Y on Ge's site in diamond-cubic Ge in Fd-3m (at the measured lattice, charge +1, atom: Y with 10 Ge at 2.69 to 3.65 Å, part of the defect) was studied in r2SCAN ΔSCF (remark: such values missed their lab check, which had only other elements; one k-point can split like atoms by about 0.3 eV), where its core-level Y 3d binding-energy shift (relative to Y on Ge's site at charge -1) equals -0.49 eV, its initial-state part of the Y 3d shift (relative to Y on Ge's site at charge -1) equals -0.47 eV and its final-state (screening) part of the Y 3d shift (relative to Y on Ge's site at charge -1) equals -0.02 eV.
P guest atoms at the symmetric (10$\bar{1}$1)[1$\bar{2}$10] tilt boundary of hcp Ru (substituting for Ru, 2.53 solute atoms per nm²) was studied in r²SCAN, where its shortest P-Ru distance equals 2.44 Å, its Bader charge of the P solute equals -0.36 e and its expansion normal to the boundary, relative to the clean one equals -0.07 Å.
Within RPBE//rev-vdW-DF2, (CH$_{3}$)$_{3}$CNH$_{2}$/Mo(111) (remark: the same calculation in rev-vdW-DF2 missed its lab check) is found to have an adsorption energy (negative if bound) of -0.59 eV and a formation energy (against CH4(g), NH3(g) and H2(g)) of 2.74 eV.
Within PBE0-D3(BJ)//ωB97X-D3(BJ), gaseous TaOBr (name: bromooxotantalum) (remark: not checked against measurements) is found to have an anion vertical detachment energy of 1.86 eV.